Compound, Space group, Method, Result
stannite CuZn2InS4, I-42m, r2SCAN+rVV10, E_form -0.80 eV atom⁻¹
Bi1 La4 Pt2, No. 63, r2SCAN+rVV10, E_form -1.06 eV atom⁻¹
Co3Ge2, Pmma, r2SCAN, calculated E_gap 0.00 eV
ZrCuSiAs-type LaZnAsO, No. 129, r2SCAN, "r2SCAN phonon thermal conductivity in the a direction at 300 K from Boltzmann transport theory 7.63 W/mK; b-axis lattice thermal conductivity at 300 K from the Boltzmann transport equation with r2SCAN 7.63 W/mK; κL along c at 300 K (r2SCAN-BTE) 3.12 W/mK; phonon mean free path at which the normalized cumulative κL reaches 0.5 (BTE with r2SCAN, T = 300 K) 21.5 nm; isotopically pure average lattice thermal conductivity at 300 K (r2SCAN, BTE) 6.17 W/mK; r2SCAN BTE 4ph share of heat-carrying phonon scattering at T = 300 K 7.0 %"